Simulation summary

At the HSE06 on r2SCAN geometries level, a Zn atom (bonded to 4 O; 3.58 Å from the defect) at an O vacancy (charge +2; the missing O was bonded to 2 In, 1 Ga and 1 Zn; nearest metals Ga at 2.2 Å, Zn at 2.4 Å, In at 2.4 Å, In at 3.0 Å and Zn at 3.4 Å) in amorphous InGaZnO4 (remark: such values missed their lab check; a learned potential made the glass) shows a quadrupole coupling C_Q of ⁶⁷Zn of -20.1 MHz.
According to HSE06 on r2SCAN geometries, a Zn atom (bonded to 4 O at 1.93 to 1.98 Å) (the lower in coupling of 2 such) in amorphous In-Zn oxide (In:Zn = 1:3) (defect-free, quenched sample 2) (remark: such values missed their lab check; a learned potential made the glass) has a quadrupole coupling C_Q of ⁶⁷Zn of -13.3 MHz.